* MgSiO$_{3}$ with an amorphous structure, one He atom, at one cell's bottleneck, in a ring of 3 Mg, 1 Si and 4 O atoms, centred 2.02 Å from the nearest atom of the undisturbed glass, closest contact He to O 2.15 Å: rev-vdW-DF2 on r²SCAN+rVV10 geometries (remark: not checked against measurements; a learned potential made the glass) barrier to permeation (highest point of the easiest path through the glass, relative to the free gas) 0.86 eV, barrier to diffusion (highest point of the easiest path through the glass, relative to the lowest site) 0.82 eV
* MgAl$_{2}$O$_{4}$ with an amorphous structure, one Ne atom, at one cell's bottleneck, in a ring of 5 Al and 5 O atoms, centred 1.16 Å from the nearest atom of the undisturbed glass, closest contact Ne to Al 2.15 Å: PBE0-D3(BJ) on r²SCAN+rVV10 geometries (remark: not checked against measurements; a learned potential made the glass; bonds of the glass change) barrier to permeation (highest point of the easiest path through the glass, relative to the free gas) 2.90 eV, barrier to diffusion (highest point of the easiest path through the glass, relative to the lowest site) 2.36 eV
* Sc$_{2}$O$_{3}$ with an amorphous structure, one Kr atom, at one cell's bottleneck, in a ring of 4 Sc and 4 O atoms, centred 1.62 Å from the nearest atom of the undisturbed glass, closest contact Kr to O 2.41 Å: r²SCAN on r²SCAN+rVV10 geometries (remark: not checked against measurements; a learned potential made the glass; bonds of the glass change; a lower path may be missing) barrier to permeation (highest point of the easiest path through the glass, relative to the free gas) 6.42 eV, barrier to diffusion (highest point of the easiest path through the glass, relative to the lowest site) 3.04 eV
* amorphous GeS2, one Cl2 molecule, at one cell's bottleneck, in a ring of 9 Ge and 9 S atoms, centred 2.16 Å from the nearest atom of the undisturbed glass, closest contact Cl to S 3.08 Å: PBE0-D3(BJ) on r²SCAN+rVV10 geometries (remark: not checked against measurements; a learned potential made the glass; for the intact gas, which may also react with the glass; one of the path's saddles is unconfirmed, so the barrier may be too low) barrier to permeation (highest point of the easiest path through the glass, relative to the free gas) 0.16 eV, barrier to diffusion (highest point of the easiest path through the glass, relative to the lowest site) 0.73 eV
* amorphous TiSi2O6, one Kr atom, at one cell's bottleneck, in a ring of 2 Ti, 4 Si and 6 O atoms, centred 2.2 Å from the nearest atom of the undisturbed glass, closest contact Kr to O 2.73 Å: PBE0-D3(BJ) on r²SCAN+rVV10 geometries (remark: not checked against measurements; a learned potential made the glass; bonds of the glass change) barrier to permeation (highest point of the easiest path through the glass, relative to the free gas) 1.92 eV, barrier to diffusion (highest point of the easiest path through the glass, relative to the lowest site) 2.20 eV
* Y$_{2}$Si$_{2}$O$_{7}$ with an amorphous structure, one Ar atom, at one cell's bottleneck, in a ring of 2 Y, 3 Si and 5 O atoms, centred 1.68 Å from the nearest atom of the undisturbed glass, closest contact Ar to O 2.43 Å: r²SCAN+rVV10 (remark: not checked against measurements; a learned potential made the glass) barrier to permeation (highest point of the easiest path through the glass, relative to the free gas) 2.97 eV, barrier to diffusion (highest point of the easiest path through the glass, relative to the lowest site) 2.54 eV, zero-point correction to the barrier to permeation 0.03 eV
* Na$_{2}$Si$_{2}$O$_{5}$ with an amorphous structure, one triplet O2 molecule, at one cell's bottleneck, in a ring of 2 Na, 5 Si and 7 O atoms, centred 2.02 Å from the nearest atom of the undisturbed glass, closest contact O to O 2.37 Å: r²SCAN on r²SCAN+rVV10 geometries (remark: not checked against measurements; a learned potential made the glass; bonds of the glass change; the search can miss sites where the gas takes an electron or reacts; a lower path may be missing) barrier to permeation (highest point of the easiest path through the glass, relative to the free gas) 1.81 eV, barrier to diffusion (highest point of the easiest path through the glass, relative to the lowest site) 1.81 eV
* GeSe$_{2}$ with an amorphous structure, one Xe atom, at one supercell's bottleneck, with a closest Xe–Se contact of 3.16 Å and its centre 2.5 Å from the nearest atom of the empty host: rev-vdW-DF2 on r²SCAN+rVV10 geometries (remark: not checked against measurements; a learned potential made the glass; the top is approximate, as no saddle converged) barrier to permeation (highest point of the easiest path through the glass, relative to the free gas) 1.27 eV, barrier to diffusion (highest point of the easiest path through the glass, relative to the lowest site) 1.53 eV
* organosilica glass (SiCOH) with equimolar CH3 and Si (model composition Si$_{22}$C$_{22}$O$_{33}$H$_{66}$), one Cl2 molecule, at one supercell's bottleneck, with a closest Cl–H contact of 2.53 Å and its centre 1.33 Å from the nearest atom of the empty host: PBE0-D3(BJ) on r²SCAN+rVV10 geometries (remark: not checked against measurements; the glass is a bond-switching model; for the intact gas, which may also react with the glass; a lower path may be missing) barrier to permeation (highest point of the easiest path through the glass, relative to the free gas) 0.56 eV, barrier to diffusion (highest point of the easiest path through the glass, relative to the lowest site) 0.89 eV
* CaMgSi$_{2}$O$_{6}$ with an amorphous structure, one N2 molecule, at one cell's bottleneck, in a ring of 1 Ca, 1 Mg, 4 Si and 6 O atoms, centred 1.71 Å from the nearest atom of the undisturbed glass, closest contact N to Ca 2.47 Å: r²SCAN+rVV10 (remark: not checked against measurements; a learned potential made the glass; bonds of the glass change) barrier to permeation (highest point of the easiest path through the glass, relative to the free gas) 1.92 eV, barrier to diffusion (highest point of the easiest path through the glass, relative to the lowest site) 1.43 eV, zero-point correction to the barrier to permeation 0.06 eV
* BSG dielectric containing four boron atoms per 15 silicon atoms (represented by Si$_{30}$B$_{8}$O$_{72}$), one NH3 molecule, at one cell's bottleneck, in a ring of 7 Si, 1 B and 8 O atoms, centred 1.77 Å from the nearest atom of the undisturbed glass, closest contact H to O 2.14 Å: r²SCAN+rVV10 (remark: not checked against measurements; the glass is a bond-switching model; a lower path may be missing) barrier to permeation (highest point of the easiest path through the glass, relative to the free gas) 0.36 eV, barrier to diffusion (highest point of the easiest path through the glass, relative to the lowest site) 1.60 eV, zero-point correction to the barrier to permeation 0.10 eV
* GeSe with an amorphous structure, one H2 molecule: rev-vdW-DF2 on r²SCAN+rVV10 geometries (remark: not checked against measurements; a learned potential made the glass; in some cells the top is approximate, as no saddle converged, or a lower path may be missing) barrier to permeation (highest point of the easiest path through the glass, relative to the free gas, median over 5 cells) 0.74 eV, barrier to diffusion (highest point of the easiest path through the glass, relative to the lowest site, median over 5 cells) 0.77 eV
* Hf$_{2}$Si$_{2}$O$_{5}$N$_{2}$ with an amorphous structure, one N2 molecule, at one supercell's bottleneck, with a closest N–Hf contact of 2.11 Å and its centre 1.81 Å from the nearest atom of the empty host: r²SCAN+rVV10 (remark: not checked against measurements; a learned potential made the glass; bonds of the glass change; for the intact gas, which may also react with the glass) barrier to permeation (highest point of the easiest path through the glass, relative to the free gas) 3.92 eV, barrier to diffusion (highest point of the easiest path through the glass, relative to the lowest site) 3.05 eV, zero-point correction to the barrier to permeation 0.09 eV
* H$_{12}$Si$_{108}$ model of a-Si:H with 10% H, one NH3 molecule, at one cell's bottleneck, in a ring of 16 Si atoms, centred 0.81 Å from the nearest atom of the undisturbed glass, closest contact H to H 1.64 Å: r²SCAN on r²SCAN+rVV10 geometries (remark: not checked against measurements; a learned potential made the glass; for the intact gas, which may also react with the glass) barrier to permeation (highest point of the easiest path through the glass, relative to the free gas) 1.30 eV, barrier to diffusion (highest point of the easiest path through the glass, relative to the lowest site) 2.27 eV
* As$_{2}$Se$_{3}$ with an amorphous structure, one H2 molecule, at one supercell's bottleneck, with a closest H–Se contact of 2.45 Å and its centre 2.31 Å from the nearest atom of the empty host: r²SCAN on r²SCAN+rVV10 geometries (remark: not checked against measurements; a learned potential made the glass; a lower path may be missing) barrier to permeation (highest point of the easiest path through the glass, relative to the free gas) 0.61 eV, barrier to diffusion (highest point of the easiest path through the glass, relative to the lowest site) 0.58 eV